Simulation summary

Formula & System & Method & Remark & Maximum Gibbs energy rise from the reactants or any minimum to a later transition state at 25 °C [kJ/mol] & log10 k (Eyring, per bond, k in s⁻¹, 25 °C, 1 M preassociated etchant) \\
\hline
the aqueous cleavage of the Si-O bond of Si(OSiH3)(OH)F-OSiH3 (a cluster model of SiO2) by HF2⁻ with NH4⁺ & 3 further explicit waters, etchant at 1 mol/L, its parts already together, associative path & ωB97M-V/SMD//B3LYP-D4 & this method missed its lab check & 40.9 & 5.6 \\